DFT results

formula & space group & system & functional & remark & result \\
\hline
Sn6MgZnO8 & - & sheet, +1% biaxial strain in its plane & DFT-PBEsol & - & E(ε) − E(0) 1.501 meV atom⁻¹; average in-plane stress σ2D (+ tensile, − compressive) 0.831 N/m \\
orthorhombic Sn4SiGe5 & Imm2 & [010] axis strained uniaxially by -1.5% & GFN1-xTB (tight binding) & - & E(ε) − E(0) 1.083 meV atom⁻¹; applied uniaxial stress (σ > 0 for tension) -0.831 GPa \\
rhombohedral Pd4Se3S5 & R3 & +1% biaxial strain parallel to (10-10) & DFT-PBEsol & - & E(ε) − E(0) 1.062 meV atom⁻¹; avg. in-plane stress (+ = tension) 1.076 GPa \\
monoclinic W2MoS3Se3 & Cm & -0.75% biaxial strain parallel to (001) & GFN1-xTB (tight binding) & - & E(ε) − E(0) 1.290 meV atom⁻¹; avg. in-plane stress (+ = tension) -1.548 GPa \\
Sc2InAlN4 & P4/mmm & -1.5% uniaxial strain along [001] & PET-OMAD-S (machine-learned potential) & - & E(ε) − E(0) 2.212 meV atom⁻¹; applied uniaxial stress (σ > 0 for tension) -4.451 GPa \\
orthorhombic MnFePtNi5 & Immm & [001] axis strained uniaxially by +2% & SevenNet-0 (machine-learned potential) & - & E(ε) − E(0) 1.608 meV atom⁻¹; applied uniaxial stress (σ > 0 for tension) 2.266 GPa \\
monoclinic CuGaSeTe & Cc & -1% biaxial strain parallel to (100) & PET-OMAD-S (machine-learned potential) & - & E(ε) − E(0) 1.707 meV atom⁻¹; avg. in-plane stress (+ = tension) -1.168 GPa \\
InGaN2 & P3m1 & +1% biaxial strain in the (10-10) plane & optB88-vdW & - & E(ε) − E(0) 2.215 meV atom⁻¹; avg. in-plane stress (+ = tension) 2.562 GPa \\
cubic BaSrTi2O6 & Fm-3m & [001] axis strained uniaxially by -1.6% & DFT-PBE & - & E(ε) − E(0) 2.661 meV atom⁻¹; applied uniaxial stress (σ > 0 for tension) -4.218 GPa \\
monoclinic Cs2AlGaS4 & C2 & +2.4% (001) biaxial strain, out-of-plane dimension fixed & PET-OMat-S (machine-learned potential) & - & E(ε) − E(0) 2.878 meV atom⁻¹; avg. in-plane stress (+ = tension) 0.543 GPa \\
orthorhombic Na2LiS3 & Amm2 & +2% biaxial strain parallel to (001) & SevenNet-l3i5 (machine-learned potential) & - & E(ε) − E(0) 2.504 meV atom⁻¹; avg. in-plane stress (+ = tension) 0.921 GPa \\
orthorhombic Mg3ZnS3Se & Pmm2 & -1% biaxial strain parallel to (001) & PET-MAD-S 1.6 (machine-learned potential) & - & E(ε) − E(0) 0.889 meV atom⁻¹; avg. in-plane stress (+ = tension) -0.627 GPa \\
TaNb3P4 & Pmm2 & -1.2% biaxial strain in the (010) plane & DFT-PBEsol & - & E(ε) − E(0) 5.073 meV atom⁻¹; avg. in-plane stress (+ = tension) -4.166 GPa \\
monoclinic CoNi3O4 & P2/m & [100] axis strained uniaxially by +0.75% & rigid-ion Morse (force field) & - & E(ε) − E(0) 0.444 meV atom⁻¹; applied uniaxial stress (σ > 0 for tension) 2.046 GPa \\
tetragonal La3FeAl2O9 & P4/mmm & +2.4% biaxial strain parallel to (001) & PET-OMat-S (machine-learned potential) & - & E(ε) − E(0) 9.738 meV atom⁻¹; avg. in-plane stress (+ = tension) 5.197 GPa \\
monoclinic As2Se3 & C2/m & +1.5% biaxial strain parallel to (100) & PBE+D3(BJ) & - & E(ε) − E(0) 3.070 meV atom⁻¹; avg. in-plane stress (+ = tension) 1.446 GPa \\
rhombohedral CdZn3O4 & R3m & +1.5% biaxial strain parallel to (0001) & MACE-MPA-0+D3(BJ) (machine-learned potential) & - & E(ε) − E(0) 3.437 meV atom⁻¹; avg. in-plane stress (+ = tension) 2.764 GPa \\
orthorhombic Ba4Ti3O10 & Cmce & [010] axis strained uniaxially by -1.5% & SevenNet-l3i5 (machine-learned potential) & - & E(ε) − E(0) 1.734 meV atom⁻¹; applied uniaxial stress (σ > 0 for tension) -2.604 GPa \\
tetragonal Zn5S4Te & I-4m2 & -1.5% biaxial strain parallel to (001) & Stillinger-Weber (force field) & - & E(ε) − E(0) 3.867 meV atom⁻¹; avg. in-plane stress (+ = tension) -1.854 GPa \\
trigonal NiPd & P-3m1 & [1-100] axis strained uniaxially by -2.25% & MEAM (force field) & - & E(ε) − E(0) 4.383 meV atom⁻¹; applied uniaxial stress (σ > 0 for tension) -4.768 GPa \\
tetragonal WMoO6 & P4cc & +2% (110) biaxial strain, out-of-plane dimension fixed & PET-OMat-S (machine-learned potential) & doubtful & E(ε) − E(0) 8.807 meV atom⁻¹; avg. in-plane stress (+ = tension) 4.977 GPa \\
Hf4ZrCN4 & Imm2 & -2.4% biaxial strain in the (001) plane, other dimensions held & MACE-MPA-0 (machine-learned potential) & - & E(ε) − E(0) 30.86 meV atom⁻¹; avg. in-plane stress (+ = tension) -18.55 GPa \\
orthorhombic ZrTiO4 & Cmmm & [001] axis strained uniaxially by -0.75% & PET-MAD-S 1.6+D3(BJ) (machine-learned potential) & - & E(ε) − E(0) 0.806 meV atom⁻¹; applied uniaxial stress (σ > 0 for tension) -2.878 GPa \\
BiSbSe2Te & - & nanosheet, in-plane strain: -1%, biaxial & PET-OMat-S (machine-learned potential) & - & E(ε) − E(0) 1.346 meV atom⁻¹; average in-plane stress σ2D (+ tensile, − compressive) -0.693 N/m \\